Within PBEsol ΔSCF on r2SCAN geometries, a complex of a S-site vacancy and Ta incorporated on the W sublattice in 2H-WS<sub>2</sub> (2H polytype, at the measured lattice, charge -1, atom: Ta with 5 S at 2.41 to 2.44 Å and 2 W at 3.04 Å, part of the defect) (remark: such values missed their lab check, which had only other elements; the frozen core may make Ta's shifts 10 to 20% too large) is found to have a Ta 4f core-level shift with respect to Ta_W in the -1 charge state of 0.06 eV.